At the r²SCAN+rVV10 level, an unsupported (112) nanosheet comprising 8 cationic layers of t-ZrO2 (P42/nmc) (3.6 × 3.6 × 5.2 Å cell setting, surface peroxide formed by adding 1 O per face per 37 Å² cell) (remark: not checked against measurements) shows a specific surface energy (mean of both faces, relative to the crystal and free O2 at 0 K) of 1.7 J m⁻², a formation energy relative to monoclinic P21/c bulk and gas-phase O2 at 0 K of 549.3 meV per cation, a relative energy of the parent bulk polymorph, referenced to bulk monoclinic P21/c of 60.9 meV per cation, a ΔE per O added as peroxide (from bare film + O2, ΔE < 0 favourable) of -0.574 eV, an absolute electrostatic potential energy difference between the vacuum regions on either side of the slab of 0.00 eV and an IP − IP_bare (each from the bulk valence band edge and averaged over both faces) of 1.20 eV.

According to LDA on r²SCAN+rVV10 geometries, a polar o-phase (Pca21) Hf0.5Zr0.5O2 (101) film with 12 layers of metal ions and vacuum on both sides (adsorbed OH⁻/H⁺ pairs at 1 per 37 Å² (anion on the positive face, cation on the negative), alternately stacked Hf and Zr planes, polar direction parallel to c) (remark: not checked against measurements) has a specific surface energy (mean of both faces, relative to the crystal and free H2O at 0 K) of 1.4 J m⁻², a formation energy relative to monoclinic P21/c bulk and gas-phase H2O at 0 K of 303.4 meV per cation, a relative energy of the parent bulk polymorph, referenced to bulk monoclinic P21/c of 43.3 meV per cation and a ΔE_rxn per pair of charges added to the faces (clean-slab reference, H2O consumed, exothermic if negative) of -3.769 eV.

At the PBEsol on r²SCAN+rVV10 geometries level, a free-standing (011) film of 12 cation layers cut from non-polar orthorhombic (Pbcn) HfO2 (indexed on a 4.9 × 5.7 × 5.2 Å cell, bare) (remark: not checked against measurements) shows a specific surface energy (mean of both faces) of 1.7 J m⁻², an energy with respect to the bulk monoclinic (P21/c) phase of 466.0 meV per cation, a relative energy of the parent bulk polymorph, referenced to bulk monoclinic P21/c of 133.1 meV per cation and an absolute electrostatic potential energy difference between the vacuum regions on either side of the slab of 0.00 eV.